DFT results

lithium cobalt oxide Li3Co5O8 in R-3m, no. 166; r2SCAN+U; largest atomic moment: 2.33 μB; magnetisation: 0.00 T; lead of parallel spins over the best other order: -117 meV per magnetic atom
cobalt iron fluoride CoFeF6 in P2_1/c, no. 14; PBE+U; largest atomic moment: 3.99 μB; magnetisation: 0.00 T; lead of parallel spins over the best other order: -182 meV per magnetic atom
bismuth nickel manganese oxide in R-3, no. 148; r2SCAN+U; largest atomic moment: 2.80 μB; magnetisation: 0.49 T; lead of parallel spins over the best other order: 30 meV per magnetic atom; vs experiment: Bi2NiMnO6 (monoclinic double perovskite, C2): saturation moment per atom 0.41 μB (ceramic, 5 K, magnetic hysteresis loop)
ThMnAsN in P4/nmm; DFT-r2SCAN; largest atomic moment: 3.89 μB; magnetisation: 0.00 T; lead of parallel spins over the best other order: -473 meV per magnetic atom
As1 F8 Mn1 in Imm2, no. 44; r2SCAN+U+rVV10; largest atomic moment: 3.13 μB; magnetisation: 0.00 T; lead of parallel spins over the best other order: -2 meV per magnetic atom
vanadium dioxide in I4/m, no. 87; r2SCAN+U; largest atomic moment: 0.80 μB; magnetisation: 0.32 T; lead of parallel spins over the best other order: 8 meV per magnetic atom
sodium copper iron sulfide NaCuFe2S4 in Cm, no. 8; DFT-r2SCAN; largest atomic moment: 3.35 μB; magnetisation: 0.00 T; lead of parallel spins over the best other order: -427 meV per magnetic atom
rhenium iron boride Re5FeB2 in Amm2, no. 38; DFT-r2SCAN; largest atomic moment: 2.32 μB; magnetisation: 0.00 T; size of the spin polarisation at Fermi level: 0.0 %; lead of parallel spins over the best other order: -16 meV per magnetic atom